DFT results

With r2SCAN, we obtain for Pd8GaGe2 (C2/m) a r2SCAN superconducting coherence length in the clean limit of 1256 nm, an intrinsic London penetration depth calculated with r²SCAN of 50 nm, a λ⟨ω²⟩ of 65.3 meV² and a logarithmic average phonon frequency ω$_{log}$ in r2SCAN of 7.2 meV.

Calculations on L12 AlZr$_3$ with r2SCAN yield a r2SCAN superconducting coherence length in the clean limit of 554 nm, an intrinsic London penetration depth calculated with r²SCAN of 63 nm, a λ⟨ω²⟩ of 147.4 meV² and a logarithmic average phonon frequency ω$_{log}$ in r2SCAN of 16.6 meV.

With r2SCAN, we obtain for HfZr3O (Pm-3m) a r2SCAN superconducting coherence length in the clean limit of 859 nm, an intrinsic London penetration depth calculated with r²SCAN of 51 nm, a λ⟨ω²⟩ of 173 meV² and a logarithmic average phonon frequency ω$_{log}$ in r2SCAN of 16.2 meV.